Calculated properties

| compound | symmetry | system | theory | remark | result |
|---|---|---|---|---|---|
| NbCl$_5$* + H* → NbCl$_4$* + HCl* on Si-terminated NbSi$_2$(10-12) with a H precoverage of 9.8 per nm² | - | 1.53 nm² cell | optB88-vdW//rev-vdW-DF2 | the same calculation in rev-vdW-DF2 missed its lab check on clean surfaces' barriers; the surface itself rearranges; the layer rearranges into a higher form than its reference, and a lower one may exist | transition-state energy relative to the separately adsorbed reactants 1.69 eV; coverage-induced shift of the transition-state energy from its clean-surface value, both relative to the gas phase 0.83 eV |
| Ir(111), with a quarter layer of O in fcc hollows (2×2) | - | band of the O-H stretch of weakly hydrogen-bonded OH bonded to two Ir (one mode per cell) at the reacting site after the step Ru(EtCp)2 → C14H17Ru* + H* (Ru(EtCp)2 dissociates at a C-H bond of an ethyl's CH3), 1.0 nm² cell | r²SCAN+rVV10 | not checked against measurements; the product may have lower forms | surface-normal component of the infrared intensity per cell 7.9 km/mol |
| orthorhombic ZnMgO$_2$ | Pmc2$_1$, no. 26 | nitrogen interstitial defect, an ordered alloy | DFT-r2SCAN | the spin is unsure; a lower state may be missing | N local moment for q = 0 (PAW sphere) 0.49 μB |
| H$_2$ on Al-terminated RuAl(100) with 7.4 preadsorbed CH$_3$ per nm² | - | 1.07 nm² cell | r²SCAN+rVV10//rev-vdW-DF2 | the same calculation in rev-vdW-DF2 missed its lab check on clean surfaces; a stray imaginary mode, so a lower structure may lie near | binding energy to the surface (negative if bound) -0.04 eV; change in adsorption energy relative to the clean surface (positive = weaker binding) 0.01 eV |
| dissociation of adsorbed Mo(CH$_2$CHCHCH$_2$)$_3$ into adsorbed Mo(CH$_2$CHCHCH$_2$)$_2$(CH$_2$CHCHCH) and H on Mo(110) | - | - | rev-vdW-DF2 | this method puts whole depositions too far uphill | energy of reaction with all species adsorbed separately -1.09 eV |
| a-In-Zn-O (cation ratio In:Zn = 2:1) | - | O atom (bonded to 1 In and 3 Zn; 3.74 Å from the defect) at an O vacancy (charge +2; the missing O was bonded to 1 In and 3 Zn; nearest metals Zn at 1.8 Å, Zn at 2.0 Å, In at 2.7 Å, Zn at 2.7 Å and In at 3.3 Å) | DFT-r2SCAN | not checked against measurements; a learned potential made the glass; without the cell's charged background, about 0.2 eV higher per unit of positive charge; with the core hole its sign may differ | O 1s binding energy shift without final-state effects, relative to the O average in the defect-free film 0.20 eV; O 1s binding energy shift without final-state effects, relative to the same atom in the absence of the defect 0.24 eV |
| gallium(III) nitride | - | substitutional boron on the gallium site complexed with substitutional phosphorus on the nitrogen site, charge +1, spin 1/2, about Cs symmetry, nucleus: N with 1 B at 1.57 Å and 3 Ga at 2.02 to 2.05 Å, 2.83 Å from the atom with the most spin, mean of 2 alike | r²SCAN on HSE06 geometries | this charge is never the stable one | ¹⁴N quadrupole coupling constant e²qQ/h -0.89 MHz; integrated spin magnetization in the atom's Voronoi volume 0.090 electrons |
| gas-phase formation of Ti(OH)$_4$ and HI from Ti(OH)$_3$I and H$_2$O by protonolysis | - | - | ωB97X-D3(BJ) | - | Ti-O bond length in the first product (bond formed by the reaction) 1.80 Å; Mayer bond order between the newly bonded Ti and O atoms in the first product 1.05; net atomic charge of Ti in the first product by Hirshfeld partitioning 0.70 e; interatomic distance R(H-I) of the newly created bond in the second product 1.61 Å; H–I Mayer bond order in the second product (new bond) 0.99 |
| wurtzite ZnO | P63mc | Ag on Zn's site next to N on O's site, charge +2, C1 but nearly Cs symmetry, local vibrational mode: the only one, mainly a stretch of O-N | DFT-r2SCAN | its lab check passed, but had no case like this | harmonic wavenumber 1333 cm^-1; harmonic LVM frequency (defect nitrogen as ¹⁵N instead of ¹⁴N) 1309 cm^-1; harmonic wavenumber after ¹⁶O → ¹⁸O isotopic substitution of one oxygen atom 1.27 Å from the defect's nitrogen 1299 cm^-1 |
| bare NiSi(010), in the setting Pnma, whose b is the shortest axis | - | recoil ejection of Si from the surface, kick along the outward normal to the Si atom, which has 4 Si-Ni and 1 Si-Si bonds to the surface and lies 0.01 Å below the highest atom, 1.13 nm² cell at 0 K | r²SCAN molecular dynamics | not checked against measurements; a weaker kick sends it skimming sideways, and might free it in the end | minimum recoil energy for ejection 7.02 eV; threshold recoil energy / frozen-atom removal energy 1.14 |
| β-Si$_3$N$_4$(10-10) (NH$_2$: 4.5 nm⁻², NH: 4.5 nm⁻²) | - | band of the rock of NH2 bonded to Si (6 modes per cell) at the reacting site before the step N-H* + HfCl4 → N-HfCl3* + HCl, 1.3 nm² cell | DFT-PBEsol | not checked against measurements; rough, from few k-points | IR intensity per cell summed over both in-plane directions 990 km/mol |
| cubic In$_4$AsP$_3$ | P-43m, no. 215 | potassium interstitial defect, an ordered alloy, with the pure elements as reservoirs | r²SCAN+rVV10 with HSE06 band edges | a lower state may be missing; not checked against measurements | formation energy (E$_F$ = E$_g$/2) 1.06 eV; q minimizing the formation energy E$_f$(q) at E$_F$ = E$_g$/2 above the VBM 1 e |
| thermal ALD of Cu on Cu(111) from Cu(hfac)2, then O3, then H2 | - | doses: 10 Pa for 2 s then 100 Pa for 10 s then 100 Pa for 10 s, with 5 s purges, hfac: hexafluoroacetylacetonate | a mean-field microkinetic model on RPBE//rev-vdW-DF2 (worse than guessing on published processes) | this model missed its lab check; the precursor already loosens a ligand as it lands; the model has no sink for the precursor's carbon, so any that stays limits growth; saturation is unsure, as dense layers rebuild the surface; no growth of Cu, with solid CuO favoured; that may be false, as this functional puts deposition too far uphill | net growth per cycle (GPC) of Cu at 100 °C 0.00 atoms/nm²; net growth per cycle (GPC) of Cu at 200 °C 0.00 atoms/nm² |
| trigonal tungsten semicarbide | P-31m, no. 162 | substitutional gold on the carbon site, the lowest of the inequivalent sites | optB86b-vdW on r²SCAN geometries | not checked against measurements | defect formation energy of dissolved Au, carbon chemical potential from diamond, Au from its bulk 5.82 eV |
| ZnEt2 adsorbed on fluorinated monoclinic ZrO2(001), with 7.5 bridging F per nm² | - | coverage 0.93 per nm², intact | ωB97M-V//r²SCAN+rVV10 | not checked against measurements | ΔE$_{ads}$ (negative means binding) -1.23 eV |
| zinc-blende boron nitride | - | substitutional oxygen on the nitrogen site complexed with substitutional sulfur on the nitrogen site, charge +1, spin 1/2, about Cs symmetry, nucleus: B with 3 N at 1.53 to 1.54 Å and 1 S at 1.78 Å, 2.66 Å from the atom with the most spin | PBEsol on HSE06 geometries | this charge is never the stable one | ¹¹B isotropic HFCC 19.6 MHz; ¹¹B anisotropic hyperfine constant b (A∥ = a + 2b) 1.90 MHz; ¹¹B quadrupolar coupling constant C$_Q$ 0.81 MHz; integrated spin magnetization in the atom's Voronoi volume 0.033 electrons |